Computed values

ScAl7N8 (Cm), B at an interstitial site (B_i), atomically ordered alloy by r²SCAN (remark: the spin is unsure; a lower state may be missing) => B site-projected magnetic moment inside the PAW augmentation sphere, defect charge +2 0.28 Bohr magnetons, B site-projected magnetic moment inside the PAW augmentation sphere, defect charge -1 0.33 Bohr magnetons, B site-projected magnetic moment inside the PAW augmentation sphere, defect charge -2 0.17 Bohr magnetons
Si2ON2 (Cmc21), B on O's site by r²SCAN (remark: the spin is unsure) => B site-projected magnetic moment inside the PAW augmentation sphere, defect charge -1 0.63 Bohr magnetons, B site-projected magnetic moment inside the PAW augmentation sphere, defect charge -2 0.31 Bohr magnetons
wurtzite BeO (P63mc), B on O's site by r²SCAN (remark: the spin is unsure; this charge state isn't settled) => B site-projected magnetic moment inside the PAW augmentation sphere, defect charge +2 0.39 Bohr magnetons, B site-projected magnetic moment inside the PAW augmentation sphere, defect charge 0 1.09 Bohr magnetons, B site-projected magnetic moment inside the PAW augmentation sphere, defect charge -1 0.69 Bohr magnetons
ferroelectric LiTaO3 (R3c), B substituting for Ta (B_Ta) by r²SCAN (remark: this charge state isn't settled) => B site-projected magnetic moment inside the PAW augmentation sphere, defect charge +3 0.00 Bohr magnetons
YAl3N4 (Cm), B on N's site, an ordered alloy, on the 2a site with 2 Al + 2 Y neighbours at a mean 1.99 Å by r²SCAN => B site-projected magnetic moment inside the PAW augmentation sphere, defect charge +5 0.00 Bohr magnetons, B site-projected magnetic moment inside the PAW augmentation sphere, defect charge +1 0.15 Bohr magnetons, B site-projected magnetic moment inside the PAW augmentation sphere, defect charge -1 0.23 Bohr magnetons
B-Ta2O5, B substituting for Ta (B_Ta) by r²SCAN (remark: this charge state isn't settled) => B site-projected magnetic moment inside the PAW augmentation sphere, defect charge +3 0.00 Bohr magnetons, B site-projected magnetic moment inside the PAW augmentation sphere, defect charge +1 -0.01 Bohr magnetons
YAG (Y3Al5O12) (Ia-3d), B substituting for O (B_O) by r²SCAN (remark: the spin is unsure; this charge state isn't settled) => B site-projected magnetic moment inside the PAW augmentation sphere, defect charge +2 0.33 Bohr magnetons, B site-projected magnetic moment inside the PAW augmentation sphere, defect charge 0 0.31 Bohr magnetons, B site-projected magnetic moment inside the PAW augmentation sphere, defect charge -1 0.62 Bohr magnetons, B site-projected magnetic moment inside the PAW augmentation sphere, defect charge -2 0.31 Bohr magnetons
rock-salt MgO, B substituting for O (B_O) by r²SCAN (remark: the spin is unsure) => B site-projected magnetic moment inside the PAW augmentation sphere, defect charge +4 0.13 Bohr magnetons, B site-projected magnetic moment inside the PAW augmentation sphere, defect charge 0 1.07 Bohr magnetons, B site-projected magnetic moment inside the PAW augmentation sphere, defect charge -1 0.67 Bohr magnetons, B site-projected magnetic moment inside the PAW augmentation sphere, defect charge -2 0.32 Bohr magnetons
MgAl2O4 spinel (Fd-3m), B substituting for Al (B_Al) by r²SCAN (remark: this charge state isn't settled) => B site-projected magnetic moment inside the PAW augmentation sphere, defect charge +3 -0.01 Bohr magnetons
hexagonal La2O3 (P-3m1), B on O's site, on the 1a site with 6 La + 6 O neighbours at a mean 2.94 Å by r²SCAN (remark: the spin is unsure) => B site-projected magnetic moment inside the PAW augmentation sphere, defect charge +1 0.48 Bohr magnetons, B site-projected magnetic moment inside the PAW augmentation sphere, defect charge 0 0.90 Bohr magnetons, B site-projected magnetic moment inside the PAW augmentation sphere, defect charge -1 0.56 Bohr magnetons, B site-projected magnetic moment inside the PAW augmentation sphere, defect charge -2 0.27 Bohr magnetons